Calculated properties

r²SCAN predicts that the (311) surface of ScNi2Ge (Fm-3m) (no spin) (remark: perhaps lowered by a distortion) has a surface energy of 1.57 J/m^2.
r²SCAN gives Cu2In2SeS3 (C2) a maximum directional lattice thermal conductivity at room temperature from the Boltzmann transport equation with r2SCAN of 7.52 W/m-K.
Boltzmann equation in the hybrid HSE06 gives PbCuF6 (P-1) (remark: without scattering by spins) a ratio of largest to smallest principal lattice thermal conductivity at room temperature from the phonon Boltzmann equation at the HSE06 level of 2.32, a κ_L along the lowest-κ direction at room temperature (HSE06, BTE) of 1.51 W/m-K and a Tr(κ_ph)/3 at room temperature at the HSE06 level of 2.57 W/m-K.
Meep, on r2SCAN+rVV10 with the gap of G₀W₀@r2SCAN gives Bi3O2S3 (I4/mmm) (gap: G0W0, wavelength: 248, period: 100, width: 30, height: 150) a wire-grid polarisation extinction ratio for 248 nm light of 43.3 dB and a wire-grid transmission for the passed polarisation at 248 nm of 39 %.
r2SCAN+rVV10 gives In5As3Se3 (Cm) a shear modulus of 20 GPa and a Young's modulus E of 52 GPa.
r²SCAN gives YHf2B6 (P6/mmm) a volumetric mass density of 8.93 g/cc, a formation energy ΔE_cp relative to the most competing phases of -5 meV/atom, an atomization energy per atom of 6.95 eV per atom and an electronic DOS g(E_F) of 0.15 per eV per atom.
r²SCAN predicts that O-Ti2NbAl(041) has a vacuum work function of 3.89 eV.
r²SCAN gives LiNbO3-type ZnSnO3 (R3c) a lattice thermal conductivity along the a axis at room temperature from the Boltzmann transport equation with r2SCAN of 7.70 W/m-K, a lattice thermal conductivity along the b axis at room temperature (BTE, r2SCAN) of 7.70 W/m-K, a lattice thermal conductivity along [001] at room temperature obtained by solving the BTE with r2SCAN force constants of 8.80 W/m-K, a κ-weighted median phonon MFP (r2SCAN, BTE, 300 K) of 63.0 nm, an isotope-pure κ_ph at room temperature, averaged over directions (BTE, r2SCAN) of 8.16 W/m-K and a τ_4ph⁻¹/τ_tot⁻¹ for heat-carrying modes (r2SCAN-BTE, T = 300 K) of 12.0 %.